Calculated properties

Formula, System, Method, "Nearest-neighbour Na–Se distance, charge state 0 [Å]", off-center displacement of Na (charge state 0) [Å], "Nearest-neighbour Na–Se distance, charge state -2 [Å]", off-center displacement of Na (charge state -2) [Å]
orthorhombic antimony triselenide, "substitutional Na on the Sb site (Na_Sb), Wyckoff position 4c, coordinated by 6 Se at an average distance of 2.95 Å", hybrid DFT (HSE06), 2.90, 0.59, 2.88, 0.23